Simulation summary

rhombohedral Ga3In4Sb7 (R3, no. 146), neutral Sb vacancy (V_Sb) (site 1 of 3), supercell of 28 atoms
functional: HISS
remark: doubtful
net spin moment of the cell: 1 μB

tetragonal CdCu2GeSe4, Sc incorporated on the Cd sublattice (Sc_Cd), 1 out of 5
functional: r2SCAN+D3(BJ)
net spin moment of the cell: 0.926 μB
largest spin moment on one atom: 0.298 μB

orthorhombic Sc2S3 (Fddd, no. 70), Ru incorporated on the Sc sublattice (Ru_Sc) (site 2 of 2), 1 out of 16
functional: r²SCAN
net spin moment of the cell: 1 μB
largest spin moment on one atom: 0.741 μB

orthorhombic Al2SnO4 (Ama2, no. 40), neutral Sn antisite on the Al site (Sn_Al), supercell of 42 atoms
functional: rMS-RPBEl
net spin moment of the cell: 1 μB
largest spin moment on one atom: 0.286 μB

tetragonal CrLi2NaO4 (I-42m, no. 121), Sr incorporated on the Na sublattice (Sr_Na), 1 out of 4
functional: r2SCAN+rVV10
net spin moment of the cell: 5 μB
largest spin moment on one atom: 1.061 μB

Ga3Al4P4As3 (R3m), S substituting for P (site 2 of 4), 1 in 12
functional: PBEsol
remark: doubtful
net spin moment of the cell: 0.341 μB
largest spin moment on one atom: 0.019 μB

rhombohedral Ni3PtO6 (R3, no. 146), neutral Ni vacancy (V_Ni) (site 3 of 3), supercell of 40 atoms
functional: r²SCAN
net spin moment of the cell: 0.000 μB
largest spin moment on one atom: 1.572 μB

monoclinic Ga4Se3Te3 (Cm, no. 8), neutral Ga antisite on the Te site (Ga_Te) (site 2 of 3), supercell of 30 atoms
functional: MS1
remark: doubtful
net spin moment of the cell: 0.332 μB
largest spin moment on one atom: 0.035 μB